Computed values

Calculations on the magnesium-vacancy pair (Mg<sub>Si</sub>–V<sub>N</sub>) in β-silicon nitride (charge 0, spin 1/2, on the N site with 3 Si at a mean 1.73 Å, about Cs symmetry, nucleus: N with 3 Si at 1.69 to 1.77 Å, 4.64 Å from the atom with the most spin) with hybrid DFT (HSE06) (remark: this charge is never the stable one) yield a ¹⁴N isotropic hyperfine coupling constant of 14.8 MHz, a ¹⁴N anisotropic hyperfine constant b (A∥ = a + 2b) of 2.50 MHz, an e²Qq/h (¹⁴N) of -2.01 MHz, a quadrupole asymmetry parameter of 0.30, a Voronoi spin population of the atom of 0.048 electrons and a local s-channel spin population (PAW-sphere projection) of 0.005 electrons.